First-principles data

1. β-Si3N4 in P63/m, Ir on Si's site, charge -2, spin 1/2, about C1 symmetry, nucleus: Si with 4 N at 1.63 to 1.77 Å, 3.04 Å from the atom with the most spin: r2SCAN on HSE06 geometries (remark: the ground state is unsure) local spin population from Voronoi analysis 0.004 electrons
2. amorphous In-Zn oxide (In:Zn = 1:2), O atom (bonded to 4 Zn; 3.10 Å from the defect) at interstitial H (charge -1; as H on metal; nearest metals Zn at 1.7 Å, In at 2.0 Å, Zn at 2.7 Å, In at 2.8 Å and Zn at 2.9 Å): LAK on r2SCAN geometries (remark: such values missed their lab check; a learned potential made the glass; usually not the lowest form at this charge; includes a lasting rearrangement of the glass) electric quadrupole coupling constant C_Q of the O-17 nucleus -1.28 MHz
3. alpha-Al<sub>2</sub>O<sub>3</sub>, Ta dopant on an Al site, charge 0, spin 1, about C3 symmetry, nucleus: Al with 6 O at 1.84 to 1.98 Å, 3.57 Å from the atom with the most spin, mean of 3 alike: PBEsol on HSE06 geometries (remark: the sign means little, as η is near 1) aluminum-27 nuclear quadrupole coupling eQV_zz/h 2.26 MHz
4. a-In–Ga–Zn–O with cation ratio In:Ga:Zn = 1:4:1, O atom (bonded to 1 In, 2 Ga and 1 Zn; 3.32 Å from the defect) at an O vacancy holding one H (charge -1; as H on metal; the missing O was bonded to 1 In and 2 Ga; nearest metals In at 1.7 Å, Ga at 1.9 Å, Ga at 1.9 Å, Ga at 3.2 Å and Ga at 3.6 Å): DFT (r2SCAN) (remark: not checked against measurements; a learned potential made the glass; metals trap two of the electrons, and in HSE06 such forms are almost never as stable as charge +1; without the cell's charged background, about 0.2 eV higher per unit of positive charge; with the core hole its sign may differ) initial-state O 1s core-level binding energy shift relative to the O average in the defect-free film 0.35 eV, O 1s BE shift (initial state only, same atom, defective minus pristine) -0.06 eV
5. all-amorphous SiO<sub>2</sub>-on-InGaZnO<sub>4</sub> stack, Si atom (bonded to 4 O at 1.61 to 1.67 Å; 4.1 Å from the defect's centre; 1.2 Å into the amorphous SiO2 from the interface) at an O vacancy with added N (charge +5; 0.9 Å into the amorphous InGaZnO4 from the interface) in a stack: r2SCAN ΔSCF on HSE06 geometries (remark: atoms' shifts narrowly missed their lab check; one small model of the interface; includes a wider rearrangement of the stack; an unsure alignment; atoms move off their sites; the frozen core made Si's shifts 12% too large in test molecules) Si 2p chemical shift from the average binding energy in the bulk-like region of the amorphous SiO<sub>2</sub> in the absence of the defect 0.79 eV
6. hexagonal La<sub>2</sub>O<sub>3</sub>, C dopant on a La site, charge +1, at a 4-fold site of O, 4-fold site of O and a 4-fold site of O, C1 symmetry, local vibrational mode: the 3rd highest of 6, mostly of atoms other than the defect's C: PBEsol at r2SCAN's lattice (remark: its lab check passed, but had no case like this; the structure may be metastable in r2SCAN) vibrational frequency in the harmonic approximation 1017 1/cm
7. α-cristobalite SiO2(101) with 4.9 single silanols per nm², reaction O-Mn(C5H5)* + H2O → O-Mn(OH)* + CpH (co-reactant's ligand exchange; following O-H* + MnCp2 → O-Mn(C5H5)* + CpH; the grafted Mn is bonded to one O and one OH of the surface), 1.63 nm² cell: transition-state theory on ωB97M-V//r2SCAN+rVV10 (remark: r2SCAN+rVV10 missed its lab check on barriers; a lower path may exist; the products lie above the transition state; the reference surface isn't in its lowest form; the reference surface relaxed to a lower form) base-10 logarithm of the per-site rate (s⁻¹, per free site) of barrier crossing from the gas at 1 Torr and 100 °C 1.0, base-10 logarithm of the per-site rate (s⁻¹, per free site) of barrier crossing from the gas at 1 Torr and 200 °C 1.1, base-10 logarithm of the per-site rate (s⁻¹, per free site) of barrier crossing from the gas at 1 Torr and 300 °C 1.2, base-10 logarithm of the per-site rate (s⁻¹, per free site) of barrier crossing from the gas at 1 Torr and 400 °C 1.3, log10 of the rate constant in s⁻¹ from the adsorbed state at 100 °C 3.1, log10 of the rate constant in s⁻¹ from the adsorbed state at 200 °C 5.1
8. cubic Al1 Ni1 in Pm-3m, no. 221, kink in a step parallel to the [1-11] direction on the (110) facet, non-reconstructed vicinal (10 7 -2), kinks 11.6 Å apart, terraces 8.5 Å wide, Al-rich kink (ΔN_Al = +0.5 vs. crystal plus terraces), Al site with CN = 11 (cutoff 2.98 Å): DFT (PBEsol) outward displacement from the bulk position normal to the vicinal surface 0.12 Å, average relative bond-length change Δd/d<sub>bulk</sub> 0.8 %
9. rhodium (100) surface with adsorbed CH<sub>3</sub>, 1.16 nm² surface supercell: rev-vdW-DF2 (remark: the surface itself rearranges; at best metastable in rev-vdW-DF2; a forced packing, past saturation) work function Φ at 13.8 nm⁻² 4.39 eV, mean Bader charge per adsorbate at 13.8 per nm² -0.15 e
10. RhCl2 on the Al/Rh-terminated (110) surface of RhAl at an initial Al(CH3) coverage of 6.9 nm⁻², periodic surface cell of 1.01 square nanometres: rev-vdW-DF2 (remark: this method missed its lab check on clean surfaces; an adsorbed state may be short-lived; only a state on top of the layer, and a chemisorbed one may have been missed) E<sub>form</sub> (ref. Rh(s), HCl(g), H<sub>2</sub>(g)) 2.15 eV
11. antipolar Pbca phase of Hf<sub>0.5</sub>Zr<sub>0.5</sub>O<sub>2</sub> with 1.56% of anion sites occupied by C and 1.56% of O sites left vacant for charge compensation, relaxed lattice parameters and positions (zero stress), one Hf<sub>16</sub>Zr<sub>16</sub>CO<sub>62</sub> SQS, no configurational averaging: HSE06 on r2SCAN+rVV10 geometries (remark: not checked against measurements) offset of the highest occupied level from that of the polar Pca2_1 phase, aligned at the anions 0.17 eV, anion-aligned conduction band edge, with the polar Pca21 phase's conduction band edge as zero -0.13 eV
12. surface-hydroxylated m-ZrO<sub>2</sub>(-111) (4.5 OH_br/nm²), Hf atom (bonded to O and 11 C, and to O of the surface) of intact adsorbed Hf(MeCp)2Me(OMe), adsorption density 0.75 nm⁻²: PBEsol ΔSCF on r2SCAN+rVV10 geometries (remark: its lab check passed, but had no case like this; its calibration, in a metal, may not carry over; less sure for a transition metal in a compound) BE(Hf 4f7/2) relative to E<sub>vac</sub> of the surface prior to adsorption (single-line experimental calibration) 20.54 eV
13. amorphous In2O3, H atom (neighbours In at 1.81 Å (which has 5 O), In at 2.02 Å (5 O); nearest O at 2.37 and 2.48 Å) at interstitial H (charge -1; as H on metal; nearest metals In at 1.8 Å, In at 2.0 Å, In at 2.9 Å, In at 3.1 Å and In at 3.1 Å): DFT (r2SCAN) (remark: such values missed their lab check, which had only other elements; a learned potential made the glass; usually not the lowest form at this charge; includes a lasting rearrangement of the glass) ²H NMR quadrupolar coupling parameter C_Q 0.041 MHz, EFG tensor asymmetry 0.55
14. Al(N(CH3)2)3 adsorbed on Al/Sc-terminated Al3Sc(111) precovered with 10.3 Sc per nm², 2.03 nm² cell: RPBE//rev-vdW-DF2 (remark: the same calculation in rev-vdW-DF2 missed its lab check on clean surfaces; the surface itself rearranges) adsorption energy ΔE<sub>ads</sub> (exothermic negative) -2.46 eV, change in adsorbate binding energy from the clean surface (positive = weakened, negative = strengthened) -2.14 eV
15. trigonal N1 V2 in P-31m, no. 162, Be diffusion via vacancies, substituting for V, as a complex with a vacant V site: DFT (r2SCAN) (remark: not checked against measurements; a structure wasn't relaxed in its final electronic state; activation energies built on it missed their lab check) migration barrier E<sub>m</sub> (∥ [001]) 2.55 eV, upper bound on the barrier to 3D long-range migration, E<sub>m</sub> 2.62 eV, highest saddle-point energy for solute jumps, relative to the most stable solute–vacancy pair 1.14 eV
16. zincblende Si<sub>0.5</sub>Ge<sub>0.5</sub>, Co dopant on a Si site, an ordered alloy, charge 0, spin 1/2, about C3v symmetry, nucleus: Si with 4 Ge at 2.39 to 2.40 Å, 7.84 Å from the atom with the most spin, mean of 3 alike: PBEsol on HSE06 geometries (remark: another electronic state than HSE06's; may be spin-contaminated; the isotropic part lacks core polarization) Fermi-contact hyperfine coupling a for silicon-29 -4.98 MHz, ²⁹Si anisotropic HFCC A<sub>aniso</sub> (A∥ = A<sub>iso</sub> + 2A_aniso) -1.07 MHz